First-principles data

TPSS run on Nb3Ta4 (space group P6/mmm) (remark: doubtful: it includes the strain energy of another functional's geometry) finished: E_f = 0.18 eV per atom
DFT-r2SCAN run on Au4RuSc5 (space group P4/mmm) finished: E_f = -0.85 eV per atom
DFT-PBEsol run on CdCu2Se4Si (space group I-42m) finished: E_f = -0.37 eV per atom
r2SCAN+SOC run on Au5Cu3 (space group P4/mmm) finished: E_f = -0.06 eV per atom
MACE-MPA-0 (machine-learned potential) run on AsO3Sc (space group R3m) finished: E_f = -2.52 eV per atom
DFT-HSE06 run on AlB4Sb5 (space group Imm2) (remark: doubtful: it includes the strain energy of another functional's geometry) finished: E_f = 0.30 eV per atom
DFT-HSE06 run on Sc2SbSe (space group R-3m) finished: E_f = -1.44 eV per atom
DFT-HSE06 run on AgCu2Ni3Sb2 (space group R3m) (remark: doubtful: it includes the strain energy of another functional's geometry) finished: E_f = 0.00 eV per atom
SevenNet-l3i5 (machine-learned potential) run on MnIr4Ge6 (space group I-42m) (remark: not the ground state) finished: E_f = -0.23 eV per atom
DFT-PBEsol run on Hg6Mg2Sr (space group Immm) finished: E_f = -0.32 eV per atom
DFT (LDA) run on CuNi3S4 (space group P-43m) finished: E_f = -0.37 eV per atom
PET-OMat-S (machine-learned potential) run on CrGe4TaTi4 (space group P3m1) finished: E_f = 0.14 eV per atom
r2SCAN+rVV10 run on Ge4Ru (space group P3121) finished: E_f = -0.03 eV per atom
DFT-r2SCAN run on Ga4Sb2SnTe (space group Fmm2), Fmm2 site ordering finished: E_f = -0.19 eV per atom
DFT-PBEsol run on CGa2Mo2 (space group P63/mmc) finished: E_f = -0.21 eV per atom
PET-OMat-S (machine-learned potential) run on Au3Co2Fe2Ni5 (space group Cm) finished: E_f = 0.06 eV per atom
revTPSS run on AlLa2Se6Ti (space group Fm-3m) (remark: doubtful: it includes the strain energy of another functional's geometry) finished: E_f = -1.29 eV per atom
DFT-r2SCAN run on Cu3VS3Te (space group R3m) finished: E_f = -0.63 eV per atom
SevenNet-0 (machine-learned potential) run on Co2Sn5Y4 (space group C2/m) finished: E_f = -0.64 eV per atom
DFT-PBEsol run on Co13Sn3 (space group Pm-3m) finished: E_f = 0.11 eV per atom
DFT-HSE06 run on V3Cr2Al (space group P4/mmm) finished: E_f = 0.14 eV per atom
DFT-PBEsol run on ordered Sc3Sn0.5Ge0.5Se2 (space group C2/m) finished: E_f = -1.37 eV per atom
DFT-PBEsol run on Ge3Ti2Zr2 (space group C2/m) finished: E_f = -0.40 eV per atom
r2SCAN+D3(BJ) run on Ag4Sc5Zn (space group P4/mmm) finished: E_f = -0.32 eV per atom